Formula & Symmetry & Case & Method & Remark & Surface energy [J/m2] \\
\hline
WCo$_{4}$Al (10$\bar{1}$0) surface & No. 164 & 4.0 Å thick film & HSE & doubtful: it includes the strain energy of another functional's geometry & 2.0 \\
Ta$_{2}$Mo$_{9}$ (001) surface & No. 2 & 13.6 Å thick film & HISS+SOC & doubtful: it includes the strain energy of another functional's geometry & 4.0 \\